Calculated properties

r2SCAN+rVV10 run on Ge3Te4 in R-3m, atomically thin sheet, number of layers: 1 finished: E_f = 0.02 eV per atom
SevenNet-0 (machine-learned potential) run on Cu4Sn2Te5S in P1 finished: E_f = -0.19 eV per atom
r2SCAN+D3(BJ) run on Ga5N3As2 in C2 (remark: doubtful: it includes the strain energy of another functional's geometry) finished: E_f = -0.36 eV per atom
r²SCAN run on Nb7Ru in I4/mmm finished: E_f = -0.15 eV per atom